Q: What does PBEsol on r²SCAN geometries give for the recoil ejection of HfBr from the surface of initially bare monoclinic HfO2(-111), then modified (O replaced by 2 Br: 0.8 per nm²) (kick along the outward normal to the group HfBr as a whole with ligands that it shared with its neighbours, which has 6 Hf-O and 1 Br-Hf bonds to the surface and whose Hf lies 2.67 Å below the highest atom, 1.31 nm² cell at 0 K) (remark: not checked against measurements)?
A: The unrelaxed removal energy of neutral HfBr (all atoms fixed) is 21.51 eV.

Task: estimate the r²SCAN+rVV10 on r²SCAN geometries result for the recoil ejection of SiF from the surface of Si(110), with one H on each top Si atom, then modified (H replaced by F: 7.2 per nm²) (kick along the outward normal to the group SiF as a whole, which has 3 Si-Si bonds to the surface and whose Si lies 1.33 Å below the highest atom, 1.25 nm² cell at 0 K) (remark: the same calculation in r2SCAN missed its lab check on differences between elements' cohesive energies).
Answer: unrelaxed removal energy of neutral SiF (all atoms fixed) 6.67 eV